DFT results

| Compound | Space group | System | Functional | Remark | Substitution energy E_sub [eV] |
|---|---|---|---|---|---|
| O4Pb3 | Pbam | indium replacing lead (site 1 of 2), 1-in-12 replacement | GGA-PBEsol | - | -0.7 |
| Hg5S3Se3Zn | P3m1 | phosphorus replacing selenium (site 1 of 3), 1-in-9 replacement | vdW-DF-cx | doubtful: it includes the strain energy of another functional's geometry | 0.9 |
| Nb3S4 | P63/m | Gd substituting for Nb, 1 in 12 | GGA-PBEsol | - | -0.9 |
| wolframite-type InO4V | - | niobium replacing vanadium, 1-in-4 replacement | LAK | doubtful: it includes the strain energy of another functional's geometry | -1.1 |
| Mg2Pt9Ru | P4/mmm | iridium replacing platinum (site 3 of 4), 1-in-18 replacement | optB86b-vdW | doubtful: it includes the strain energy of another functional's geometry | 0.7 |
| AgIn3Sn2S8 | R3m | Bi substituting for Sn (6-fold site), 1 in 4 | r²SCAN | - | -0.2 |
| Cu2In2Sb | C2/m | lithium replacing copper, 1-in-12 replacement | r²SCAN | doubtful | -0.7 |
| CoGe4Ni | Fmmm | aluminum replacing germanium, 1-in-16 replacement | LDA | doubtful: it includes the strain energy of another functional's geometry | -0.8 |
| Cu3AsTe4 | Pmn21 | Al substituting for As, 1 in 4 | r²SCAN | - | -1.7 |
| RuIr3 | P63/mmc | Ni substituting for Ir, 1 in 18 | LDA | doubtful: it includes the strain energy of another functional's geometry | 0.2 |
| Al5Mo | R-3c | bismuth replacing molybdenum, 1-in-8 replacement | GGA-PBEsol | - | 4.8 |
| ScRhAu2 | P4/mmm | Nb substituting for Sc, 1 in 8 | r2SCAN+SOC | doubtful: it includes the strain energy of another functional's geometry | 2.9 |
| La2CuZn4Ga3 | C222 | Li substituting for Zn (site 3 of 3), 1 in 12 | r2SCAN+D3(BJ)-ATM | - | 0.6 |
| Al3B2GaP6 | C2 | silicon replacing phosphorus (next to 2 Al and 2 B), 1-in-18 replacement | LDA | doubtful: it includes the strain energy of another functional's geometry | 1.7 |
| Ag2KP2Rb3 | Pm | cadmium replacing silver, 1-in-8 replacement | LDA | doubtful: it includes the strain energy of another functional's geometry | 0.7 |
| B4Mg | Pnma | bromine replacing boron (5-fold site), 1-in-32 replacement | GGA-PBEsol | - | 5.1 |
| RuNiCu2Al4 | Amm2 | Cd substituting for Al (site 1 of 2), 1 in 16 | HSE06 | doubtful: it includes the strain energy of another functional's geometry | 1.4 |
| NbO-type NW | - | oxygen replacing nitrogen, 1-in-12 replacement | HSE06 | - | -2.1 |
| Y8GeP3Se4 | R-3m | Cl substituting for P, 1 in 6 | r²SCAN | - | 1.0 |
| BaCu2O2 | I41/amd | cobalt replacing copper, 1-in-12 replacement | r²SCAN | - | 0.3 |
| Ba2BiKO5 | Immm | phosphorus replacing oxygen (next to 1 Bi), 1-in-20 replacement | GGA-PBEsol | - | 4.6 |
| diaboleite (Cl2CuH4O4Pb2) | - | bromine replacing chlorine (1-fold site), 1-in-4 replacement | WC | doubtful: it includes the strain energy of another functional's geometry | 0.4 |
| Cu2KNaTe2 | P-3m1 | bismuth replacing tellurium, 1-in-8 replacement | PBEsol+D3(BJ) | doubtful: it includes the strain energy of another functional's geometry | 1.7 |
| As2Ga3Sb | P31m | germanium replacing arsenic (site 2 of 2), 1-in-12 replacement | r2SCAN+SOC | doubtful: it includes the strain energy of another functional's geometry | 1.0 |